Computed values

- Fe/Hf(0001) (single adatom, B step, triangular microfacet): transition-state theory on RPBE with PBEsol's prefactor (remark: the same calculation in r2SCAN+rVV10 missed its lab check on barriers; the adatom is metastable, as it's lower once it enters or rearranges the surface; functionals disagree on its spin; only a scale, as the barrier is under 3 kT) terrace diffusion hop rate per path at 250 °C 7.1e+11 s⁻¹, terrace diffusion hop rate per path at 400 °C 1.2e+12 s⁻¹
- single Ru adatom at a type-A step edge (square microfacet) of Ru(0001) with every third edge atom replaced by Ti: transition-state theory on r²SCAN+rVV10 with PBEsol's prefactor (remark: this method missed its lab check on barriers; the adatom is metastable, as it's lower once it enters or rearranges the surface; the slab's magnetism may be an artefact; the added element's arrangement is assumed) terrace diffusion hop rate per path at 25 °C 2100 s⁻¹, terrace diffusion hop rate per path at 100 °C 150000 s⁻¹, terrace diffusion hop rate per path at 250 °C 1.9e+07 s⁻¹, terrace diffusion hop rate per path at 400 °C 2.8e+08 s⁻¹
- a single Au adatom at a B step (with a triangular microfacet) of Os(0001): transition-state theory on r²SCAN+rVV10 (remark: this method missed its lab check on barriers) terrace diffusion hop rate per path at 25 °C 3.2e+09 s⁻¹, terrace diffusion hop rate per path at 100 °C 1e+10 s⁻¹, terrace diffusion hop rate per path at 250 °C 4e+10 s⁻¹
- single Cu adatom at an A step (with a square microfacet) of Zr(0001): transition-state theory on RPBE with PBEsol's prefactor (remark: the same calculation in r2SCAN+rVV10 missed its lab check on barriers; the program warned about an electronic state; the slab's magnetism may be an artefact) terrace diffusion hop rate per path at 25 °C 4.2e+10 s⁻¹, terrace diffusion hop rate per path at 100 °C 9e+10 s⁻¹
- single In adatom at a close-packed step of Al(100): transition-state theory on r²SCAN+rVV10 (remark: this method missed its lab check on barriers) terrace diffusion hop rate per path at 25 °C 1.3e+07 s⁻¹, terrace diffusion hop rate per path at 100 °C 1.4e+08 s⁻¹, terrace diffusion hop rate per path at 250 °C 2.1e+09 s⁻¹, terrace diffusion hop rate per path at 400 °C 9.3e+09 s⁻¹
- a single Sb adatom at an A step (with a square microfacet) of Pd(111): transition-state theory on r²SCAN+rVV10 with PBEsol's prefactor (remark: this method missed its lab check on barriers; the slab's magnetism may be an artefact) terrace diffusion hop rate per path at 25 °C 3.8e+10 s⁻¹, terrace diffusion hop rate per path at 100 °C 8.5e+10 s⁻¹
- Cr/Au(111) (single adatom, B step, triangular microfacet): transition-state theory on RPBE with r²SCAN+rVV10's prefactor (remark: the same calculation in r2SCAN+rVV10 missed its lab check on barriers; only a scale, as the barrier is under 3 kT) terrace diffusion hop rate per path at 100 °C 1.4e+11 s⁻¹, terrace diffusion hop rate per path at 250 °C 3e+11 s⁻¹, terrace diffusion hop rate per path at 400 °C 4.7e+11 s⁻¹
- single Bi adatom at a close-packed step of Rh(100): transition-state theory on PBEsol (remark: the same calculation in r2SCAN+rVV10 missed its lab check on barriers) terrace diffusion hop rate per path at 25 °C 0.0015 s⁻¹, terrace diffusion hop rate per path at 100 °C 1.7 s⁻¹, terrace diffusion hop rate per path at 250 °C 4700 s⁻¹, terrace diffusion hop rate per path at 400 °C 390000 s⁻¹